{"compound": "cubic iridium", "space_group": "Fm-3m, #225", "system": "(111) cleavage through a layer of substitutional Os on Ir sites, 3.91 Os atoms/nm² (1 per 4 primitive surface cells), charge-neutral supercell, cleaved between atomic layers 2.22 Å apart", "method": "r2SCAN meta-GGA", "remark": "this method missed its lab check", "change in relaxed work of separation per Os atom (bulk-to-surface segregation energy, negative if embrittling) [eV]": 0.28, "relative change in relaxed work of separation with respect to the pure crystal [%]": 3.5}